First-principles data

alpha-Al2O3, osmium incorporated on the aluminum sublattice, charge +3, spin 1, about C1 symmetry, nucleus: O with 1 Os at 1.83 Å and 3 Al at 1.93 to 2.17 Å, 1.83 Å from the atom with the most spin by r2SCAN on HSE06 geometries -> Voronoi atomic spin population ρ 0.106 electrons
4H-SiC [P63mc], Be on Si's site next to vanadium (V, which isn't a vacancy) on Si's site, 4H polytype, charge 0, spin 1/2, on the hexagonal site of Si and the quasi-cubic site of Si, about C1 symmetry, nucleus: Si with 4 C at 1.86 to 1.90 Å, 1.86 Å from the atom with the most spin, the highest in isotropic coupling's size of 3 such by r2SCAN on HSE06 geometries -> Voronoi atomic spin population ρ 0.004 electrons
Si2N2O [Cmc21], Al on Si's site next to P on Si's site, charge +1, spin 1/2, about C1 symmetry, nucleus: Si with 1 O at 1.62 Å and 3 N at 1.70 to 1.76 Å, 1.76 Å from the atom with the most spin by r2SCAN on HSE06 geometries -> Voronoi atomic spin population ρ -0.004 electrons
c-Si, substitutional tellurium impurity paired with a substitutional tellurium impurity, charge +1, spin 1/2, about C3v symmetry, nucleus: Si with 4 Si at 2.36 Å, 4.48 Å from the atom with the most spin, mean of 3 alike by DD-PBE0 on HSE06 geometries (remark: probably depends on the cell's size) -> Voronoi atomic spin population ρ 0.002 electrons
HfO2 [Pca2_1], magnesium incorporated on the hafnium sublattice paired with titanium incorporated on the hafnium sublattice, charge -1, spin 1/2, about C1 symmetry, nucleus: Hf with 7 O at 2.02 to 2.25 Å, 2.25 Å from the atom with the most spin by DFT-HSE06 (remark: this charge is never the stable one; the electron may be partly the host's own) -> Voronoi atomic spin population ρ -0.010 electrons, p-projected spin magnetization within the atom's PAW sphere -0.001 electrons, d contribution to the site's PAW-sphere spin magnetisation -0.010 electrons
zinc-blende GaP, cadmium incorporated on the gallium sublattice paired with cadmium incorporated on the gallium sublattice, charge -1, spin 1/2, about C2v symmetry, nucleus: P with 4 Ga at 2.36 to 2.37 Å, 7.72 Å from the atom with the most spin, mean of 2 alike by PBEsol on HSE06 geometries -> Voronoi atomic spin population ρ 0.028 electrons
α-quartz SiO2 [P3_221], technetium incorporated on the silicon sublattice, charge 0, spin 1/2, about C2 symmetry, nucleus: Si with 4 O at 1.61 to 1.62 Å, 3.16 Å from the atom with the most spin, mean of 2 alike by PBEsol on HSE06 geometries (remark: the ground state is unsure) -> Voronoi atomic spin population ρ 0.007 electrons
cubic Y2O3 [Ia-3], nitrogen incorporated on the oxygen sublattice paired with nitrogen incorporated on the oxygen sublattice, charge +2, spin 1, about C2 symmetry, nucleus: Y with 5 O at 2.17 to 2.28 Å and 1 N at 2.56 Å, 2.56 Å from the atom with the most spin, mean of 4 alike by PBEsol on HSE06 geometries -> Voronoi atomic spin population ρ 0.032 electrons
ordered Hf0.5Zr0.5O2 [Pc], sulfur incorporated on the oxygen sublattice, polar orthorhombic phase, Hf and Zr in alternate (001) planes, charge -1, spin 1/2, on the O site with 1 Hf and 2 Zr at a mean 2.11 Å, about C1 symmetry, nucleus: Hf with 7 O at 2.06 to 2.24 Å, 3.29 Å from the atom with the most spin by DD-PBE0 on HSE06 geometries -> Voronoi atomic spin population ρ 0.024 electrons
monoclinic ZrO2 [P2_1/c], lanthanum incorporated on the zirconium sublattice paired with titanium incorporated on the zirconium sublattice, charge 0, spin 1/2, about C1 symmetry, nucleus: La with 7 O at 2.24 to 2.50 Å, part of the defect, 4.49 Å from the atom with the most spin by r2SCAN on HSE06 geometries (remark: a lower, rearranged state exists) -> Voronoi atomic spin population ρ 0.010 electrons
diamond-cubic Ge [Fd-3m], Cu on Ge's site, at the measured lattice, charge -1, spin 1, about C3v symmetry, nucleus: Ge with 1 Cu at 2.31 Å and 3 Ge at 2.45 Å, 2.31 Å from the atom with the most spin by DD-PBE0 on HSE06 geometries (remark: the ground state is unsure; probably depends on the cell's size; sensitive to the k-mesh) -> Voronoi atomic spin population ρ 0.011 electrons
α-GaN, lithium incorporated on the gallium sublattice paired with silicon incorporated on the gallium sublattice, charge 0, spin 1/2, about Cs symmetry, nucleus: Si with 4 N at 1.73 to 1.79 Å, part of the defect, 5.13 Å from the atom with the most spin by PBEsol on HSE06 geometries -> Voronoi atomic spin population ρ 0.000 electrons